TiSnS2Se2 [C2/m], sheet, 1 layer by r²SCAN → work function 6.00 eV
Hf3Sn3N8 [R-3m], neutral N vacancy (next to 3 Hf and 1 Sn), 28-atom cell by GGA-PBEsol → mean outward shift of the defect site's first shell of neighbours 0.005 Å, largest shift of a host atom 0.184 Å
TiSn3Se8 [P-3m1], Bi substituting for Sn (Bi_Sn) (site 2 of 2), 1/9 substitution by r²SCAN+rVV10 (remark: doubtful: it includes the strain energy of another functional's geometry) → substitution energy 1.10 eV
NaScHgCd [P4mm], (110) slab, 4.9 Å slab by revPBE (remark: doubtful: it includes the strain energy of another functional's geometry) → surface energy 0.73 J/m2
ordered Mg0.5Cd0.5Cl2, neutral vacant Cl site (Va_Cl) (next to 1 Cd and 2 Mg) in a sheet, periodic cell with 24 atoms by vdW-DF2 (remark: doubtful) → work function 5.14 eV
TlInSe2 [I4/mcm], (101) slab, 7.6 Å slab by DFT-LDA → surface energy 0.58 J/m2
Cr2I2ClBr3, sheet by r²SCAN → net moment 0.75 μB/atom
Re2Ni4GaAl [C2/m], (100) slab, 10.6 Å slab by r²SCAN → theoretical band gap 0.00 eV
TaIrTe4, Nb substituting for Ta (Nb_Ta) in a sheet, 16.7% Nb-doped by r²SCAN → height between the outermost atoms 3.995 Å, mean distance from the doped site to its 8 nearest neighbours 2.892 Å, change in area per atom -0.031 %
AgCuSnSe3 [Cm], (010) slab, 6.2 Å slab by GGA-PBEsol → mean distance to the nearest neighbour 2.431 Å, distance between the film's outermost nuclei 4.795 Å, shortest distance between two atoms 2.328 Å
cotunnite-type CaH2 [Pnma], (010) slab, 7.1 Å slab by DFT-LDA → electron affinity 1.83 eV
Al4P3As [Cm], (010) surface, 3.9 Å film by PBE+D3(BJ) → electron affinity 3.57 eV
TiAl [C2/m] by PET-OMat-S (machine-learned potential) → volume 16.3 Å³/atom
SiGe2 [C222_1] by Tersoff (force field) → volume 20.5 Å³/atom
In2AlGaS6 [R3] by PET-MAD-S 1.6 (machine-learned potential) → shear modulus (Hill average) 28.36 GPa, Young's modulus (Hill average) 76.51 GPa, highest zone-centre vibration of the computed cell 369.5 cm⁻¹, energy of mixing from InGaS3 and InAlS3 in the R3c structure 2.991 meV/atom, Poisson's ratio (Hill average) 0.349, longitudinal speed of sound in a polycrystal 5.303 km/s
AsI3 [R-3] by MACE-MPA-0+D3(BJ) (machine-learned potential) → energy of formation -0.57 eV/atom; vs experiment: formation enthalpy -58.2 kJ/mol (D0_5, trigonal, 298 K)